DFT results

According to optB88-vdW//rev-vdW-DF2, decomposition of adsorbed CHCO to adsorbed CH and adsorbed CO on the Ru(0001) surface (remark: the same calculation in rev-vdW-DF2 missed its lab check) has an activation barrier from the adsorbed reactant of 0.34 eV. According to r²SCAN+rVV10//rev-vdW-DF2, the surface reaction CHCO_ads → CHC_ads + O_ads on single-crystal Mo(321) (remark: the same calculation in rev-vdW-DF2 missed its lab check) has an activation barrier from the adsorbed reactant of 0.34 eV.